Formula	Symmetry	Functional	Remark	Cell volume per atom [Å³/atom]
Mg<sub>2</sub>Y<sub>3</sub>Au<sub>3</sub>Zn	Amm2	PBEsol	-	21.3
ordered Ga<sub>0.4</sub>Al<sub>0.6</sub>As	Cm	HSE06	-	22.9
CsKI2O6	Pm	r2SCAN	-	19.1
GaAlSbAs	Cm	vdW-DF2	-	28.8
Nb<sub>3</sub>MoCoNiCu<sub>2</sub>	Pmm2	SevenNet-l3i5 (machine-learned potential)	doubtful: it relaxed to a cell whose proportions differ from the given one's by over 8%	14.5
InClBr2	P1	PET-MAD-S 1.6+D3(BJ) (machine-learned potential)	-	29.7
Cs<sub>5</sub>F<sub>4</sub>Cl	C2/m	HSE06	-	31.0
WTeO<sub>6</sub>	R-3	r2SCAN	doubtful: two programs disagree under PBEsol	12.2
WCo<sub>2</sub>Ni	I4/mmm	r2SCAN	-	11.4
Y2Sn3Si	C2221	PBEsol	-	25.4
Co3Si4	C2/m	SG4	-	12.2
CaPd<sub>2</sub>GaGe	P4/nmm	PBEsol	-	18.3